DFT results

- amorphous Si3N4 surface terminated with 4.3 NH2 and 4.3 NH per nm², etch step (*N)2(*NH)Si(NH2) + HF(g) + HF(g) → (*N)2(*NH)SiF + HF(g) + NH3(g) (HF replacing NH2, with a second HF as the proton's relay), four-coordinate Si site, Si-N = 1.71/1.71/1.81/1.85 Å in the initial state, 1.71 Å bond dissociates, 1.16 nm² periodic cell: r2SCAN+rVV10 (remark: its edge-sharing tetrahedra may be unusually reactive; one patch of a glass that a learned potential made; one site of one small amorphous model; the surface is metastable, as it has a lower form) calculated post-step slab gap (thin slab, incl. surface states, free of gaseous products) 3.86 eV
- α-cristobalite SiO2(101) with 4.9 single silanols per nm², reaction Al-O-H* + Sn(NMe2)4 → Al-O-Sn(NMe2)3* + HNMe2 (next cycle's ligand exchange; following O-H* + AlMe3 → O-AlMe2* + CH4 and then O-AlMe2* + H2O → O-AlMe(OH)* + CH4 and then O-AlMe(OH)* + H2O → O-Al(OH)2* + CH4; the grafted Al is bonded to one O and one OH of the surface), 1.63 nm² cell: r2SCAN+rVV10 (remark: the starting surface has a lower form) calculated energy gap of the unreacted thin slab including surface states 6.17 eV, calculated thin-slab band gap with surface states for the activated complex 3.39 eV, calculated E_LUMO − E_HOMO of the thin slab after the step (surface states counted, any volatile product removed) 3.40 eV
- (110)-oriented silicon in which every top surface atom carries one H atom, etch step (*Si)Si(OH)3 + HF(g) → *SiH + SiF(OH)3(g) (HF breaking the last Si-Si back bond; once the site has reacted with 2 H2O), 1.25 nm² supercell: HSE06-D3(BJ)//r2SCAN+rVV10 (remark: its k-points omit Γ, so the gap may be too wide; may include the relief of strain in an etched pit) calculated post-step slab gap (thin slab, incl. surface states, free of gaseous products) 2.55 eV, vacuum-aligned highest occupied level of the product slab, free of gaseous products -5.58 eV, lowest unoccupied energy level of the slab relative to vacuum after the reaction step and removal of any gaseous product -3.02 eV
- hydroxylated m-HfO2(-111) (2.3 terminal OH nm⁻², 2.3 bridging OH nm⁻²), reaction O-H* + MgCp2 → O-Mg(C5H5)* + CpH (first ligand exchange), 1.31 nm² surface cell: HSE06-D3(BJ)//r2SCAN+rVV10 (remark: other bonds change too) calculated thin-slab band gap with surface states for the activated complex 4.43 eV